amorphous mixed oxide of indium, gallium and zinc in the atomic proportions 3:2:1, Zn atom (bonded to 5 O; 3.52 Å from the defect) at an O vacancy (charge +2; the missing O was bonded to 3 In and 1 Ga; nearest metals Ga at 2.1 Å, In at 2.3 Å, In at 2.4 Å, In at 2.8 Å and Zn at 2.9 Å) / HSE06 on r2SCAN geometries (remark: such values missed their lab check; a learned potential made the glass; includes a lasting rearrangement of the glass) / electric quadrupole interaction constant C_Q(⁶⁷Zn) 26.8 MHz
gas-phase reaction ZrCl4(PMe3) → ZrCl4 + PMe3 / a collision-limit estimate on CCSD(T)//PBE0-D3(BJ) (remark: not checked against measurements) / upper limit of log10 k∞ (k∞ in s⁻¹) at 200 °C 7.4 / upper limit of log10 k∞ (k∞ in s⁻¹) at 300 °C 9.3 / upper limit of log10 k∞ (k∞ in s⁻¹) at 400 °C 10.6
nickel monosilicide (space group Pnma), freestanding 0.5 nm thick membrane with (010) surface orientation, made, 3 ML thick / PBEsol on rescaled r2SCAN geometries (remark: not checked against measurements) / energy per atom relative to the bulk crystal at 0 K 0.619 eV per atom / excess energy per unit nominal surface area at 0 K 2.10 J/m2
product complex of the gas-phase reaction Hf(CH3O)(MeCp)2(CH3) + Si(NH2)4 → Hf(NHSi(NH2)3)(MeCp)2(CH3) + CH3OH, singlet; second reactant: a molecular model of an amino group; surface modeled: silicon nitride / ωB97X-D3(BJ) / Hf–O separation for the bond that undergoes scission in the reaction 4.04 Å / MBO of the Hf–O bond that breaks in the reaction 0.04 / H–N separation for the bond that undergoes scission in the reaction 2.06 Å / MBO of the H–N bond that breaks in the reaction 0.08 / d(Hf–N) for the bond formed by the reaction 2.09 Å / Mayer bond index of the Hf-N bond that the reaction creates 0.90
Mg-for-W substitution in a freestanding 2H-phase WS2 monolayer / HSE06 hybrid DFT (remark: not checked against measurements) / formation enthalpy of the neutral defect with respect to hcp Mg and bcc W 3.74 eV
wurtzite GaN with Gd on 8.33% of the cation sites, (0001) film at -3% biaxial strain, one quasi-random Ga44Gd4N48 cell / GGA-PBEsol (remark: not checked against measurements) / static dielectric constant perpendicular to c at fixed strain 10.18 / static dielectric constant along c at fixed strain 11.67
calcium nickel nitride (space group P42/mmc), single-crystalline, (110) top surface, in-plane current with I ⟂ [1-10], specularity parameter p = 0 at all surfaces / r2SCAN + a Boltzmann size-effect model (remark: not checked against measurements; its bulk resistivity comes from a calculation that missed its lab check) / thin-film resistivity at 295 K and 5 nm thickness 627 μΩ cm / thin-film resistivity at 295 K and 10 nm thickness 393 μΩ cm / thin-film resistivity at 295 K and 20 nm thickness 258 μΩ cm
structurally amorphous Ir80C20, from a melt-quench simulation / r2SCAN on PBEsol geometries (remark: some light atoms bonded to each other; not fully relaxed; a learned potential made the glass) / Ir share of the Fermi-level PDOS (approx.) 98 % / C share of the Fermi-level PDOS (approx.) 2 %
amorphous Al2O3 with 7.2 F per nm², reaction Al(OCH3)* + F* + Si(CH3)3(OCH3)(g) → Al(OCH3)2* + SiF(CH3)3(g) at a top Al atom (originally bonded to 2 O and 2 F), 1.11 nm² cell / rev-vdW-DF2//r2SCAN+rVV10 (remark: not checked against measurements; one patch of a glass that a learned potential made; the surface is metastable, as it has a lower form) / reaction energy of the ligand uptake step -0.09 eV
undercoordinated Si atom with a dangling bond and bonds to one Ge and two Si near the interface of nitrogen-incorporated SiO2 on Si0.75Ge0.25(110) constrained in plane to the Si lattice, 0.9 Å into the Si0.75Ge0.25 from interface 2, total charge 0, reaction: Si• + H2 → Si-H + H / RPBE + transition-state theory with a kT/h prefactor (remark: one path at one site in one model; the released atom ends up bonded, not free; the same calculation in HSE06 missed its lab check) / order of magnitude, log10(k/s⁻¹), of the forward rate with zero-point vibrational energy correction at 125 °C 1.9 / order of magnitude, log10(k/s⁻¹), of the forward rate with zero-point vibrational energy correction at 400 °C 6.6 / base-10 logarithm of the reverse rate constant (s⁻¹) including zero-point energy at 125 °C 8.9 / base-10 logarithm of the reverse rate constant (s⁻¹) including zero-point energy at 400 °C 10.8
silicon (100)-(2×1) surface in which every dimer carries one OH group and one hydrogen atom (OH always on the same side of the row), reaction O-[C3H9Si]* + MoO2Cl2 → O-MoOCl2(O[C3H9Si])* at a full inhibitor layer of (dimethylamino)trimethylsilane (bound by SiMe3(NMe2) + H* → SiC3H9* + C2H7N; 3.4 per nm²), 1.18 nm² surface unit cell / HSE06-D3(BJ)//r2SCAN+rVV10 (remark: not checked against measurements) / TS energy relative to separated reactants 2.23 eV / Ea from the adsorbed state 2.65 eV / ΔE, separated reactants → adsorbed products 0.48 eV
uncharged aqueous species [VO(HO2)(O2)(H2O)], roughly pentagonal pyramidal, singlet, ligand bound by 3 O and 1 OH, protonated at coordinated O; ligand, in any protonation state: peroxide / ωB97M-V/SMD//B3LYP-D4 with no outer waters / intrinsic atomic orbital (IAO) charge of the V atom 1.40 e / intrinsic atomic orbital (IAO) charge of the O2 ligand -0.81 e / intrinsic atomic orbital (IAO) charge of the HO2 ligand -0.29 e / aqua ligand charge (IAO) 0.22 e / net charge on the oxo O atom from IAO population analysis -0.53 e / partial charge on the most positive H atom from intrinsic atomic orbital analysis 0.454 e
cubic Y2O3 (space group Ia-3), Cu on Y's site, on the 8a site with 6 O neighbours at a mean 2.28 Å / r2SCAN with HSE06 band edges (remark: this method missed its lab check on levels) / ZPL (h⁺ capture at q = -2) 3.33 eV / E_rel (h⁺ capture at q = -2) 1.57 eV / mean phonon energy ħω for hole capture at q = -2 32 meV / HR factor S, lower limit (h⁺ capture, charge state -2) 48.9 / classical NMP hole-capture barrier (initial charge state -2) 0.49 eV / spectral width of the emission at T = 300 K (h⁺ capture, initial q = -2) 0.71 eV
amorphous In-Ga-O with In:Ga = 3:1, O atom (bonded to 3 In and 1 Ga; 3.40 Å from the defect) at an O vacancy (charge +2; the missing O was bonded to 1 In and 2 Ga; nearest metals Ga at 2.1 Å, In at 2.3 Å, Ga at 2.8 Å, In at 3.4 Å and Ga at 3.4 Å) / LAK on r2SCAN geometries (remark: such values missed their lab check; a learned potential made the glass; includes a lasting rearrangement of the glass) / ¹⁷O quadrupolar coupling constant C_Q -2.81 MHz
TiN (space group Fm-3m), (375) surface, unreconstructed, vicinal to N-ended (111), lowest-energy edge termination in PBEsol at midway chemical potentials, whose least coordinated atom is N with 3 neighbours, with 1 fewer N atom per period than the crystal and its terraces would have / r2SCAN+rVV10 on rescaled PBEsol geometries (remark: not checked against measurements) / E_vac − EF 4.8 eV; vs measured: TiN (Fm-3m): work function 3.74 eV
gas-phase reaction [Ag(NMe2)]2 → 2 Ag(NMe2) / a collision-limit estimate on r2SCAN-D4//PBE0-D3(BJ) (remark: not checked against measurements) / upper limit of log10 k∞ (k∞ in s⁻¹) at 200 °C -0.7 / upper limit of log10 k∞ (k∞ in s⁻¹) at 300 °C 2.8 / upper limit of log10 k∞ (k∞ in s⁻¹) at 400 °C 5.2
gas-phase ion-pair dissociation e⁻ + TeF4 → TeF3⁺ + F⁻ + e⁻ / ωB97M-V//ωB97X-D3(BJ) (remark: not checked against measurements) / Eth (thermochemical, 0 K) 9.48 eV
perovskite LaScO3, (110) film at +2% biaxial strain, space group Pnma, pseudocubic axes a ≤ b, single domain at 0 K and fixed strain / GGA-PBEsol (remark: not checked against measurements) / avg. static dielectric constant κ 33.4 / static out-of-plane permittivity 32.8 / total (electronic + ionic) dielectric constant along a 31.4 / b-axis static dielectric constant 31.4 / static dielectric tensor component εcc 37.5
third transition state in the aqueous oxidation of the Ge-Si bond of Ge(OH)3-SiH3 (a cluster model of SiGe) by HO2⁻, 3 further explicit waters, etchant at 1 mol/L, multistep oxidation; at this point: Si-O forms and H transfer / ωB97M-V/SMD//B3LYP-D4 / intrinsic atomic orbital (IAO) charge on the Ge center 0.81 e / intrinsic atomic orbital (IAO) charge of the departing silicon 1.00 e
In_3 supported on bare W2N(001) with the tetragonal β-Mo2N structure, no chemical reaction with the support / RPBE (remark: the same calculation in r2SCAN+rVV10 missed its lab check; the surface is metastable, as it has a lower form) / energy of the heaped or upright form less the flat-lying form 0.43 eV
Sr2Pt2Cd (space group Immm), crystal structure from r²SCAN, cell edges a, b, c in order of increasing length / r2SCAN + Boltzmann transport with a constant mean free path (remark: this method missed its lab check; a component's sign depends on the scattering that is assumed) / normal Hall coefficient at 295 K (low field along a, negative for n-type conduction) -0.293 ×10⁻¹⁰ m³/C / low-field Hall coefficient R0 for H ∥ b at T = 295 K -1.55 ×10⁻¹⁰ m³/C / ordinary Hall coefficient R0 in the low-field limit (T = 295 K, H ∥ c, negative for electrons) -0.844 ×10⁻¹⁰ m³/C / ordinary RH at 295 K (low-field limit, directional average, negative if electron-like) -0.896 ×10⁻¹⁰ m³/C
amorphous SiO2, one Kr atom, at one cell's bottleneck, in a ring of 7 Si and 7 O atoms, centred 2.11 Å from the nearest atom of the undisturbed glass, closest contact Kr to O 2.77 Å / r2SCAN+rVV10 (remark: not checked against measurements; a learned potential made the glass) / overall permeation barrier along the optimal minimum-energy path (MEP) through the glass, referenced to the isolated gas species 1.43 eV / diffusion activation energy ED (maximum along the most favourable pathway through the glass, measured from the most stable site) 1.69 eV / ZPVE contribution to the permeation energy barrier 0.02 eV
rutile TiO2 with 1 Be for Ti and 1 O vacancy in 16 formula units, lowest arrangement found, stress-free, space group P1, the ideal rutile cell's axes a ≤ b / DFT-LDA (remark: not checked against measurements; the rutile cell is partly reconstructed; the rutile cell can't hold a distortion that may lower it; the cell is polar, so this may be a frozen ferroelectric's response; undoped rutile TiO2 comes out much too soft; includes local shifts around the defects) / P_ionic from formal oxidation states 11.7 μC cm⁻²
interstitial F in a Ti3AlC(001)/a-HfO2/Ti3AlC(001) stack, separation of 1.7 Å from the electrode's top atomic plane facing interface 1, areal concentration 7.2×10¹³ cm⁻² / HSE06 hybrid DFT (remark: one site in one model; includes a false magnetism of the electrode; far spins add noise; not checked against measurements) / formation energy with the electron reservoir at the electrode Fermi level and F2 molecules as the atomic reservoir -4.33 eV